Computed values

[r²SCAN] Ga2O3 with an amorphous structure, Ga atom (bonded to 4 O; to 5 O without the defect; 3.10 Å from the defect) at interstitial H (charge -1; as a hydroxyl; nearest metals Ga at 2.0 Å, Ga at 2.5 Å, Ga at 2.5 Å, Ga at 3.1 Å and Ga at 3.7 Å) (remark: not checked against measurements; a learned potential made the glass; metals trap two of the electrons, and in HSE06 such forms are almost never as stable as charge +1; without the cell's charged background, about 0.2 eV higher per unit of positive charge; with the core hole its sign may differ): Ga 1s XPS binding energy shift (initial-state approximation) referenced to the mean of all Ga sites in the defect-free film = -0.18 eV, initial-state gallium 1s core-electron binding energy minus that of the same atom without the defect = -0.17 eV
[r²SCAN] amorphous InGaZnO4 generated with a cooling rate of 270 K/ps, Ga atom (neighbours O at 1.88, 1.89, 1.93, 1.93 and 2.06 Å; nearest metal Zn at 2.96 Å; 2.49 Å from the defect) at interstitial H (charge +1; as a hydroxyl; nearest metals Ga at 2.3 Å, In at 2.5 Å, Ga at 2.5 Å, Zn at 2.6 Å and Ga at 2.7 Å) (remark: not checked against measurements; a learned potential made the glass; without the cell's charged background, about 0.2 eV higher per unit of positive charge; with the core hole its sign may differ): Ga 1s XPS binding energy shift (initial-state approximation) referenced to the mean of all Ga sites in the defect-free film = 0.04 eV, initial-state gallium 1s core-electron binding energy minus that of the same atom without the defect = 0.47 eV
[r²SCAN] amorphous ternary oxide containing gallium and zinc in a mole ratio of 2 to 1, Ga atom (bonded to 5 O; 3.70 Å from the defect) at interstitial H (charge -1; as H on metal; nearest metals Zn at 1.6 Å, Zn at 1.7 Å, Zn at 2.4 Å, Zn at 2.8 Å and Ga at 3.5 Å) (remark: not checked against measurements; a learned potential made the glass; usually not the lowest form at this charge; includes a lasting rearrangement of the glass; without the cell's charged background, about 0.2 eV higher per unit of positive charge; with the core hole its sign may differ): Ga 1s XPS binding energy shift (initial-state approximation) referenced to the mean of all Ga sites in the defect-free film = -0.75 eV, initial-state gallium 1s core-electron binding energy minus that of the same atom without the defect = -0.09 eV
[r²SCAN] amorphous ternary oxide containing indium and gallium in a mole ratio of 1 to 1, Ga atom (bonded to 5 O; 2.38 Å from the defect) at interstitial H (charge -1; as a hydroxyl; nearest metals Ga at 2.4 Å, Ga at 2.5 Å, Ga at 2.5 Å, Ga at 2.8 Å and In at 2.9 Å) (remark: not checked against measurements; a learned potential made the glass; it may ionize in a larger cell; metals trap two of the electrons, and in HSE06 such forms are almost never as stable as charge +1; includes a lasting rearrangement of the glass; without the cell's charged background, about 0.2 eV higher per unit of positive charge; with the core hole its sign may differ): Ga 1s XPS binding energy shift (initial-state approximation) referenced to the mean of all Ga sites in the defect-free film = -0.20 eV, initial-state gallium 1s core-electron binding energy minus that of the same atom without the defect = -0.12 eV
[r²SCAN] amorphous mixed oxide of indium, gallium and zinc in the atomic proportions 1:2:1, Ga atom (bonded to 5 O; 3.30 Å from the defect) at interstitial H (charge -1; as H on metal; nearest metals Zn at 1.6 Å, In at 2.2 Å, Ga at 2.2 Å, Ga at 3.3 Å and Zn at 3.6 Å) (remark: not checked against measurements; a learned potential made the glass; usually not the lowest form at this charge; includes a lasting rearrangement of the glass; without the cell's charged background, about 0.2 eV higher per unit of positive charge; with the core hole its sign may differ): Ga 1s XPS binding energy shift (initial-state approximation) referenced to the mean of all Ga sites in the defect-free film = 0.55 eV, initial-state gallium 1s core-electron binding energy minus that of the same atom without the defect = 0.28 eV
[r²SCAN] amorphous ternary oxide containing indium and gallium in a mole ratio of 1 to 5, Ga atom (bonded to 5 O; 3.92 Å from the defect) at interstitial H (charge -1; as H on metal; nearest metals Ga at 1.6 Å, Ga at 2.0 Å, Ga at 2.4 Å, In at 3.1 Å and Ga at 3.2 Å) (remark: not checked against measurements; a learned potential made the glass; usually not the lowest form at this charge; without the cell's charged background, about 0.2 eV higher per unit of positive charge; with the core hole its sign may differ): Ga 1s XPS binding energy shift (initial-state approximation) referenced to the mean of all Ga sites in the defect-free film = 0.06 eV, initial-state gallium 1s core-electron binding energy minus that of the same atom without the defect = 0.07 eV
[r²SCAN] amorphous In-Ga-Zn oxide (In:Ga:Zn = 2:1:1), Ga atom (bonded to 4 O; 2.79 Å from the defect) at interstitial H (charge -1; as a hydroxyl; nearest metals Zn at 2.5 Å, Zn at 2.6 Å, In at 2.6 Å, In at 2.8 Å and Ga at 2.8 Å) (remark: not checked against measurements; a learned potential made the glass; metals trap two of the electrons, and in HSE06 such forms are almost never as stable as charge +1; includes a lasting rearrangement of the glass; without the cell's charged background, about 0.2 eV higher per unit of positive charge; with the core hole its sign may differ): Ga 1s XPS binding energy shift (initial-state approximation) referenced to the mean of all Ga sites in the defect-free film = 0.33 eV, initial-state gallium 1s core-electron binding energy minus that of the same atom without the defect = 0.56 eV
[r²SCAN] amorphous In-Ga-Zn oxide (In:Ga:Zn = 1:4:1), Ga atom (bonded to 4 O; 3.59 Å from the defect) at interstitial H (charge -1; as H on metal; nearest metals Ga at 1.6 Å, Zn at 2.5 Å, Ga at 2.7 Å, In at 2.9 Å and In at 3.3 Å) (remark: not checked against measurements; a learned potential made the glass; usually not the lowest form at this charge; without the cell's charged background, about 0.2 eV higher per unit of positive charge; with the core hole its sign may differ): Ga 1s XPS binding energy shift (initial-state approximation) referenced to the mean of all Ga sites in the defect-free film = -0.07 eV, initial-state gallium 1s core-electron binding energy minus that of the same atom without the defect = -0.09 eV